## a-InGaZnO4 cooled at a rate of 3 × 10¹² K/s, Zn atom (neighbours O at 1.95, 1.95, 1.96 and 2.00 Å; nearest metal In at 3.00 Å; 4.76 Å from the defect) at an O vacancy (charge +1; the missing O was bonded to 2 Ga and 1 Zn; nearest metals Ga at 1.8 Å, Zn at 2.0 Å, Ga at 2.6 Å, Ga at 3.0 Å and Zn at 3.5 Å)
r2SCAN meta-GGA results
remark: not checked against measurements; a learned potential made the glass; the isotropic part lacks core polarization; this form is never the stable one in HSE06
isotropic ⁶⁷Zn hyperfine coupling constant: 12.5 MHz
smallest-magnitude principal component of the zinc-67 hyperfine interaction: 11.4 MHz
intermediate-magnitude principal value of the ⁶⁷Zn hyperfine tensor: 11.9 MHz
largest-magnitude ⁶⁷Zn A-tensor principal component: 14.4 MHz

## amorphous phase of In-Ga-Zn-O with 1:3:6 cation stoichiometry, Zn atom (neighbours O at 1.86, 1.91 and 1.92 Å; nearest metal Zn at 2.98 Å; 2.32 Å from the defect) at an O vacancy (charge +1; the missing O was bonded to 1 In, 1 Ga and 2 Zn; nearest metals Ga at 1.9 Å, Zn at 2.0 Å, Zn at 2.3 Å, In at 2.8 Å and Ga at 3.5 Å)
HSE06 on r²SCAN geometries results
remark: not checked against measurements; a learned potential made the glass; the isotropic part lacks core polarization; this form is never the stable one in HSE06
isotropic ⁶⁷Zn hyperfine coupling constant: -6.2 MHz
smallest-magnitude principal component of the zinc-67 hyperfine interaction: -2.8 MHz
intermediate-magnitude principal value of the ⁶⁷Zn hyperfine tensor: -7.6 MHz
largest-magnitude ⁶⁷Zn A-tensor principal component: -8.3 MHz

## a-Ga-Zn-O (cation ratio Ga:Zn = 1:5), Zn atom (neighbours O at 1.92, 1.98, 2.03 and 2.05 Å; nearest metal Zn at 2.85 Å; 4.3 Å from the defect) at an O vacancy (charge +1; the missing O was bonded to 2 Ga and 1 Zn; nearest metals Ga at 1.6 Å, Zn at 2.0 Å, Ga at 2.9 Å, Zn at 3.0 Å and Ga at 3.4 Å)
r2SCAN meta-GGA results
remark: not checked against measurements; a learned potential made the glass; the isotropic part lacks core polarization; this form is never the stable one in HSE06
isotropic ⁶⁷Zn hyperfine coupling constant: 10.1 MHz
smallest-magnitude principal component of the zinc-67 hyperfine interaction: 9.5 MHz
intermediate-magnitude principal value of the ⁶⁷Zn hyperfine tensor: 9.7 MHz
largest-magnitude ⁶⁷Zn A-tensor principal component: 11.2 MHz

## a-Ga-Zn-O (cation ratio Ga:Zn = 1:2), Zn atom (neighbours O at 1.92, 1.97, 1.99 and 2.14 Å; nearest metal Ga at 3.00 Å; 4.4 Å from the defect) at an O vacancy (charge +1; the missing O was bonded to 4 Zn; nearest metals Zn at 1.7 Å, Zn at 1.7 Å, Zn at 2.2 Å, Zn at 3.2 Å and Zn at 3.3 Å)
LAK on r²SCAN geometries results
remark: not checked against measurements; a learned potential made the glass; the structure isn't a minimum in HSE06; the isotropic part lacks core polarization; this form is never the stable one in HSE06
isotropic ⁶⁷Zn hyperfine coupling constant: 10.3 MHz
smallest-magnitude principal component of the zinc-67 hyperfine interaction: 9.3 MHz
intermediate-magnitude principal value of the ⁶⁷Zn hyperfine tensor: 9.5 MHz
largest-magnitude ⁶⁷Zn A-tensor principal component: 12.0 MHz

## a-In-Zn-O (cation ratio In:Zn = 1:5), Zn atom (neighbours O at 1.88, 1.93 and 1.95 Å; H at 1.74 Å; nearest metal Zn at 2.92 Å; 1.74 Å from the defect) at interstitial H (charge 0; as H on metal; nearest metals Zn at 1.7 Å, Zn at 1.7 Å, Zn at 2.4 Å, Zn at 2.5 Å and Zn at 2.9 Å)
HSE06 on r²SCAN geometries results
remark: a learned potential made the glass; the structure isn't a minimum in HSE06; the isotropic part lacks core polarization; this form is never the stable one in HSE06
isotropic ⁶⁷Zn hyperfine coupling constant: -43.7 MHz
smallest-magnitude principal component of the zinc-67 hyperfine interaction: -26.2 MHz
intermediate-magnitude principal value of the ⁶⁷Zn hyperfine tensor: -49.9 MHz
largest-magnitude ⁶⁷Zn A-tensor principal component: -55.1 MHz

## amorphous In-Ga-Zn oxide (In:Ga:Zn = 1:1:2), Zn atom (neighbours O at 1.92, 1.94 and 1.96 Å; nearest metal Zn at 2.75 Å; 1.72 Å from the defect) at an O vacancy (charge +1; the missing O was bonded to 2 In and 2 Zn; nearest metals Zn at 1.7 Å, In at 2.3 Å, In at 2.8 Å, Zn at 3.1 Å and Ga at 3.1 Å)
HSE06 on r²SCAN geometries results
remark: not checked against measurements; a learned potential made the glass; it may ionize in a larger cell; the isotropic part lacks core polarization; this form is never the stable one in HSE06
isotropic ⁶⁷Zn hyperfine coupling constant: 191 MHz
smallest-magnitude principal component of the zinc-67 hyperfine interaction: 181 MHz
intermediate-magnitude principal value of the ⁶⁷Zn hyperfine tensor: 183 MHz
largest-magnitude ⁶⁷Zn A-tensor principal component: 208 MHz